When Y6Ag2Al (Immm) is calculated with r2SCAN, the resistivity times mean free path along worst axis is 40.5 ×10⁻¹⁶ Ω m² and the spin polarisation of current is -5 %.

We ran r2SCAN+U on FeCrO4F (C2/c) and found that its electrons per atom (filled shells, Fe 3d) is 5.5, its band centre from the valence band top (filled shells, Fe 3d) is -5.65 eV, its electrons per atom (filled shells, Cr 3d) is 3.9, its band centre from the valence band top (filled shells, Cr 3d) is -3.71 eV, its electrons per atom (filled shells, O 2p) is 4.7 and its band centre from the valence band top (filled shells, O 2p) is -2.29 eV.

When In5Mn2Nb4 (P2/m) is calculated with r2SCAN, the log moment slope with log volume is 4.50 and the hydrostatic bulk modulus is 107 GPa.

When IrRbCl6 (R-3m) is calculated with r2SCAN+rVV10, the volume is 26.0 Å³ per atom.